Within hybrid DFT (HSE06), the (100) surface of HfW2TiO8 [Imm2] (10.1 Å film) is found to have a vacuum work function of 4.1 eV.
Within hybrid DFT (HSE06), a Hf substitutional on Sb (site 2 of 2) in a sheet of Bi3InSb2Te9 (1 in 4) is found to have a vacuum work function of 4.6 eV.
A (10-10) film of Sc3Pt2Ga3 (about 12 Å thick (on the ordered crystal's own axes), with Ni for the outermost Pt) was studied in HISS, where its vacuum work function equals 3.5 eV.
The (101) surface of Cu2InLu2 [No. 127] (9.8 Å film) was studied in hybrid DFT (HSE06), where its vacuum work function equals 3.3 eV.
Within DFT-PBEsol, the (010) surface of Y3Co2Sn3 [C2/m] (8.6 Å film) is found to have a vacuum work function of 4.2 eV.
Within hybrid DFT (HSE06), the (101) surface of Sc5Zn4Al [P4/mmm] (13.0 Å film) is found to have a vacuum work function of 3.6 eV.
Within DFT (r2SCAN), a slab model of the (100) surface of InRh2Sn (about 9 Å thick ({110} on the underlying cubic axes), with Fe for the outermost In) is found to have a vacuum work function of 4.6 eV.
Within DFT (LDA), a sheet of HfZr2NbS8 [C2/m] (2 layers) is found to have a vacuum work function of 5.7 eV.
The (110) surface of Pd5Zn4Al [P4/mmm] (6.6 Å film) was studied in hybrid DFT (HSE06), where its vacuum work function equals 4.7 eV.
The (010) surface of Cu2I3 [No. 9] (18.4 Å film) was studied in r2SCAN+SOC, where its vacuum work function equals 5.8 eV.
The (311) surface of MoNb [No. 227] (7.7 Å film) was studied in r2SCAN+rVV10, where its vacuum work function equals 4.0 eV.
The (001) surface of Ag2IrZn8 [No. 71] (5.7 Å film) was studied in DFT-PBEsol, where its vacuum work function equals 4.1 eV.
Within DFT (r2SCAN), the (001) surface of Ni5Pd2Pt2 [No. 12] (11.0 Å film) is found to have a vacuum work function of 5.0 eV.
Within r2SCAN+rVV10, the (110) surface of Al5CoCuPt [No. 99] (4.0 Å film) is found to have a vacuum work function of 4.6 eV.
Within TM, a sheet of Hf2ZrTiTe8 is found to have a vacuum work function of 4.8 eV.
The (110) surface of MnP-type TeZr [No. 62] (10.0 Å film) was studied in DFT-PBEsol, where its vacuum work function equals 3.9 eV.
A slab model of the (100) surface of Al2AuLaPt (about 9 Å thick (on the ordered crystal's own axes)) was studied in WC, where its vacuum work function equals 3.9 eV.
A slab model of the (001) surface of AgMg2Sr (about 13 Å thick, with Cd for the outermost Mg) was studied in hybrid DFT (HSE06), where its vacuum work function equals 3.5 eV.
The (001) surface of Fe2Y5 [No. 15] (10.3 Å film) was studied in DFT (r2SCAN), where its vacuum work function equals 3.2 eV.
Within DFT (r2SCAN), the (10-10) surface of YNb2B6 [P6/mmm] (18.8 Å film) is found to have a vacuum work function of 5.0 eV.
Within hybrid DFT (HSE06), an O substitutional on F (site 3 of 6) in a sheet of AgF12Nb2 (1 in 24) (remark: doubtful) is found to have a vacuum work function of 8.9 eV.
Within hybrid DFT (HSE06), the (100) surface of Au4Pd3Y [No. 71] (4.0 Å film) is found to have a vacuum work function of 4.4 eV.
Within hybrid DFT (HSE06), a Bi substitutional on Se (site 1 of 4) in a sheet of ordered Hf0.5Zr0.5SSe (1 in 12) (remark: doubtful: the k-mesh, or the interpolation on it, may be too coarse) is found to have a vacuum work function of 5.1 eV.
Within SCAN+rVV10, the (010) surface of Al4TaTi [No. 63] (12.2 Å film) is found to have a vacuum work function of 4.3 eV.
The (11-20) surface of Al3PtRu4Ti2 [No. 160] (8.5 Å film) was studied in hybrid DFT (HSE06), where its vacuum work function equals 4.5 eV.
The (010) surface of AlIn5 [No. 65] (13.2 Å film) was studied in DFT (r2SCAN), where its vacuum work function equals 4.3 eV.
The (110) surface of Ag2CaIn [No. 225] (9.8 Å film) was studied in HSEsol (remark: doubtful), where its vacuum work function equals 3.2 eV.
Within DFT-PBEsol, the (010) surface of Ag2Te3 [No. 71] (13.0 Å film) (remark: doubtful) is found to have a vacuum work function of 3.9 eV.
A slab model of the (010) surface of TaW3 (about 9 Å thick ({110} on the underlying cubic axes), with Nb for the outermost Ta) was studied in DFT-PBEsol, where its vacuum work function equals 4.7 eV.
Within SOGGA, the (100) surface of GeHfTe [No. 129] (7.7 Å film) is found to have a vacuum work function of 4.3 eV.
Within HSE06+D3(BJ), a two-dimensional crystal of ordered Hf0.75Ti0.25Te2 [No. 166] (2 layers) is found to have a vacuum work function of 4.9 eV.
The (11-20) surface of AlGaLaPd [No. 160] (4.2 Å film) was studied in DFT-PBEsol, where its vacuum work function equals 3.9 eV.